Simulation summary

intermetallic TiNi₆Bi [P4/mmm, no. 123] was studied in MACE-MPA-0 (machine-learned potential), where its atomic volume equals 12.9 A^3/atom. intermetallic InBi [P4/nmm, no. 129] (+1.6% (110) biaxial strain) was studied in GGA-PBEsol (remark: doubtful: it relaxed to a cell whose proportions differ from the given one's by over 8%), where its DOS within ~0.2 eV of EF equals 0.266 states/eV per atom, its ⟨vF⟩ equals 6.438 10⁵ m/s, its E_strain equals 3.130 meV per atom and its average of the two in-plane principal stresses (tension taken as positive) equals 0.997 GPa. zinc-blende MgTe (+0.5% (110) biaxial strain) was studied in GGA-PBEsol, where its static dielectric constant κ equals 7.9. Measurements on unstrained MgTe (β, wurtzite, P63mc) find a static permittivity of 6.1. Within GGA-PBEsol, BaMgAu2Zn [C2] is found to have a formation energy per atom of -0.54 eV per atom. NbMo3CN3 [P3m1] (+1.6% biaxial strain in the (0001) plane) was studied in AM05, where its DOS within ~0.2 eV of EF equals 0.356 states/eV per atom. Within r²SCAN, intermetallic Fe₅Co₆Ga [Cmmm, no. 65] (shear strain of +2.25% between the [001] and [010] directions) is found to have a DOS within ~0.4 eV of EF of 0.274 states/eV per atom, a degree of spin polarisation around EF of 8.92 %, a highest spin moment of any atom of 3.093 Bohr magnetons, an E_strain of 2.681 meV per atom and a shear stress of 3.347 GPa. the scandium tungsten nitride ScWN₃ [C2/m, no. 12] (lattice fixed to that of YWN₃) was studied in r²SCAN (remark: doubtful), where its hole effective mass (harmonic mean over directions) equals 1.263 m₀. intermetallic Sc₄ZrAg₅ [P4/mmm, no. 123] was studied in HSE, where its theoretical VBM–CBM gap equals 0.00 eV.